DFT results

According to HISS+SOC, monoclinic Cu2In2SSe3 (C2) has an average electron effective mass of 0.13 m_0. According to r2SCAN+rVV10, MgCdSi2P4 (I-4) has an average electron effective mass of 0.39 m_0. According to DFT-HSE06, Na2ZnO2 (R-3m) has an average electron effective mass of 0.28 m_0. According to DFT (LDA), rhombohedral Li4HgN2 (R-3m) has an average electron effective mass of 0.50 m_0. At the DFT-PBEsol level, monoclinic Cs4AuI2Cl (P2/m) (remark: doubtful) shows an average electron effective mass of 0.56 m_0. According to DFT-PBEsol, orthorhombic PbZn3Se3Te (Pmm2) has an average electron effective mass of 0.26 m_0. At the DFT-PBEsol level, tetragonal CuMn2InS4 (I-42m) (remark: doubtful) shows an average electron effective mass of 0.99 m_0. At the OFR2 level, monoclinic Na2TeSOF4 (Cm) shows an average electron effective mass of 0.88 m_0.